Computed values

monoclinic BiCoO(PO4) (P2_1/c, No. 14)
functional: r2SCAN+U, with HSE06's ε∞
static dielectric constant: 13.5

tetragonal Rb2Sn4TeBr8 (I4/m, No. 87)
functional: HSEsol
static dielectric constant: 14.9

tetragonal beta-bismuth trioxide
functional: PBEsol
static dielectric constant: 35.7
lab value: Bi2O3 (P21/c): static permittivity = 18.2 (298 K, at 2 MHz)

Mn3TiO8 (Pm)
functional: r2SCAN+U, with HSE06's ε∞
static dielectric constant: 19.8

Pb2HfTiO6 (R3m)
functional: HSE06
static dielectric constant: 161.9

hexagonal LaTa3O6 (P6_3/mcm, No. 193)
functional: HSE06
static dielectric constant: 13.2

triclinic ordered Bi2Zr0.75Ti1.25O7 (P1, No. 1)
functional: r2SCANh
static dielectric constant: 55.7

monoclinic Ac2Be2O5 (C2/c, No. 15)
functional: r²SCAN
static dielectric constant: 33.5

tetragonal ordered Hf0.75Ti0.25O2 (I-42m, No. 121)
functional: r²SCAN
static dielectric constant: 42.9

rhombohedral cadmium metatantalate (R3, No. 146)
functional: r2SCANh
static dielectric constant: 99.7

hexagonal Mg3MoAs2S2 (P6_3/mmc, No. 194)
functional: r²SCAN
static dielectric constant: 18.5

tetragonal ordered AlAs0.5P0.5 (P-4m2, No. 115)
functional: r2SCANh
static dielectric constant: 9.6

tetragonal caesium perrhenate (I4_1/a, No. 88)
functional: r2SCANh
static dielectric constant: 4.9

triclinic Cu2(BF4)F3 (P-1, No. 2)
functional: r2SCAN+U+rVV10, with HSE06's ε∞
static dielectric constant: 4.4

hexagonal KMgAsO4 (P6_3, No. 173)
functional: r²SCAN
static dielectric constant: 7.2

anatase hafnium dioxide
functional: PBE0
static dielectric constant: 11.9
lab value: HfO2 (phase not stated): static permittivity = 25 (298 K)